Compound	Symmetry	System	Theory	Remark	Result
AuSc₄Se₃	P2/c, No. 13	-	r2SCAN meta-GGA	-	density of states within about 0.4 eV of the Fermi level 0.526 states/eV per atom
WTa₂HfSi₂	Fmm2, No. 42	-	DFT (PBEsol)	-	density of states within about 0.4 eV of the Fermi level 0.608 states/eV per atom
Rh₃ScB₄	P6₃/m, No. 176	neutral rhodium vacancy defect (VRh), 32 atoms per supercell	mBEEF	-	density of states within about 0.4 eV of the Fermi level 0.230 states/eV per atom
Sn₄Ge₃	P1, No. 1	neutral interstitial lithium (Liᵢ), 28 atoms per supercell	rev-vdW-DF2	-	density of states within about 0.4 eV of the Fermi level 0.152 states/eV per atom
1T-HfTe₂	P-3m1, No. 164	platinum dopant on a hafnium site (PtHf), 1 of 9 replaced	rVV10	-	density of states within about 0.4 eV of the Fermi level 0.316 states/eV per atom
Sn₃TaS₆Se₂	-	neutral sulfur vacancy defect (VS) (site 3 of 6) in a sheet, 36 atoms per supercell	r²SCAN+SOC	-	density of states within about 0.4 eV of the Fermi level 0.204 states/eV per atom
Cu₃Ba₄O₆Se	Im-3m, No. 229	neutral copper vacancy defect (VCu), 28 atoms per supercell	DFT (PBEsol)	doubtful: the average over energy may be far from the value at the Fermi level itself, and can even change the other way	density of states within about 0.4 eV of the Fermi level 0.465 states/eV per atom
GaCrTaC	P-6m2, No. 187	neutral interstitial hydrogen (Hᵢ), 32 atoms per supercell	GAM	-	density of states within about 0.4 eV of the Fermi level 0.486 states/eV per atom; spin polarisation near the Fermi level 24.27 %; net spin moment of the cell 14.55 μB; largest spin moment on one atom 2.009 μB